Cs3F2Br (P-3m1)
functional: r²SCAN+SOC
reciprocal of the direction-averaged inverse hole effective mass: 2.402 m₀

Li2SiSe3 (Cc)
functional: AM05
remark: doubtful
reciprocal of the direction-averaged inverse hole effective mass: 0.699 m₀

MgAl2GeN4 (I-42m)
functional: PBEsol
remark: doubtful
reciprocal of the direction-averaged inverse hole effective mass: 0.705 m₀

BaGa2SeSTe2 (Ama2)
functional: PBEsol
reciprocal of the direction-averaged inverse hole effective mass: 0.575 m₀
arithmetic mean of the Voigt and Reuss shear moduli: 15.65 GPa
polycrystalline Young's modulus (Hill): 39.56 GPa
max. Γ phonon freq. (computed cell): 329.7 cm-1
energy of mixing ΔE_mix (reference states: BaGa2Se2Te2 and BaGa2S2Te2, both in space group Cccm): 1.031 meV/atom
Voigt-Reuss-Hill Poisson ratio ν_VRH: 0.264

Cd4MgSe4Te (Imm2)
functional: mBEEF
remark: doubtful
reciprocal of the direction-averaged inverse hole effective mass: 0.372 m₀

ScNbO4 (Pnc2)
functional: BLYP+U
remark: doubtful
reciprocal of the direction-averaged inverse hole effective mass: 2.820 m₀

Na2PbCl4 (Cmmm)
functional: LDA
reciprocal of the direction-averaged inverse hole effective mass: 1.649 m₀

YSbV2O8 (I-4m2)
functional: r2SCAN
reciprocal of the direction-averaged inverse hole effective mass: 1.650 m₀